Calculations on Cd4Te2SeS (I-4, tetragonal) with r2SCAN+rVV10 yield a mass per unit volume of 5.55 g/cc, a ΔE vs. competing phases of 14 meV per atom and an atomisation energy per atom of 2.62 eV per atom. With r2SCAN+U, we obtain for WLuO4 (P2/c, monoclinic) a mass per unit volume of 9.93 g/cc and a ΔE vs. competing phases of 9 meV per atom. With DFT-r2SCAN, we obtain for O3-TiNaO2 (R-3m, rhombohedral) a mass per unit volume of 4.02 g/cc, a ΔE vs. competing phases of -4 meV per atom, an atomisation energy per atom of 5.56 eV per atom and an electronic DOS g(EF) of 0.29 per eV per atom. With DFT-r2SCAN, we obtain for NaGe3P3 (Pmc21, orthorhombic) a mass per unit volume of 3.48 g/cc, a ΔE vs. competing phases of -20 meV per atom and an atomisation energy per atom of 3.49 eV per atom. Calculations on Al4Ta11 (P2/m, monoclinic) with DFT-r2SCAN yield a mass per unit volume of 13.42 g/cc, a ΔE vs. competing phases of 26 meV per atom, an atomisation energy per atom of 7.01 eV per atom and an electronic DOS g(EF) of 0.64 per eV per atom. With DFT-r2SCAN, we obtain for Co13Mn4Pr2 (P1, triclinic) (nonmagnetic calculation) a mass per unit volume of 9.03 g/cc and an electronic DOS g(EF) of 1.688 per eV per atom. With DFT-PBEsol, we obtain for VZr15Si16 (Cm, monoclinic) a mass per unit volume of 5.69 g/cc, a ΔE vs. competing phases of 36 meV per atom and an electronic DOS g(EF) of 0.29 per eV per atom. With r2SCAN+rVV10, we obtain for CaGe3S4 (Pm, monoclinic) a mass per unit volume of 3.88 g/cc, a ΔE vs. competing phases of 72 meV per atom and an atomisation energy per atom of 4.12 eV per atom. With DFT-r2SCAN, we obtain for CrMnK3O8 (R3m, rhombohedral) a mass per unit volume of 2.89 g/cc, a ΔE vs. competing phases of 8 meV per atom and an atomisation energy per atom of 4.34 eV per atom. Calculations on Li2Ni12P7 (P-6) with DFT-r2SCAN yield a mass per unit volume of 6.39 g/cc, a ΔE vs. competing phases of -16 meV per atom, an atomisation energy per atom of 4.55 eV per atom and an electronic DOS g(EF) of 0.52 per eV per atom. Calculations on Ca4Zr4Ge7O28C (P1, triclinic) with DFT-r2SCAN yield a mass per unit volume of 4.33 g/cc, a ΔE vs. competing phases of 60 meV per atom and an atomisation energy per atom of 5.91 eV per atom. Calculations on ZnHg2MgSe4 (I-4, tetragonal) with r2SCAN+rVV10 yield a mass per unit volume of 6.34 g/cc, a ΔE vs. competing phases of 30 meV per atom and an atomisation energy per atom of 2.65 eV per atom.